First-principles data

MnRhNiSn in F-43m (at 10 GPa) was studied in DFT (PBEsol), where its a equals 6.005 angstrom, its density equals 10.28 g/cm^3, its mean nearest-neighbour distance equals 2.600 angstrom, its minimum first-shell distance around Sn equals 2.600 angstrom, its longest center-to-vertex distance in the Sn coordination polyhedron equals 2.600 angstrom and its volumetric strain equals -4.862 %. Within DFT (PBE), NbNO in I4₁md, no. 109 (ε_[110] = -1%, uniaxial) is found to have an a of 3.926 angstrom, a c-axis length of 10.41 angstrom, a density of 5.086 g/cm^3, a mean nearest-neighbour distance of 1.940 angstrom, a minimum first-shell distance around Nb of 1.926 angstrom and a longest center-to-vertex distance in the Nb coordination polyhedron of 2.077 angstrom.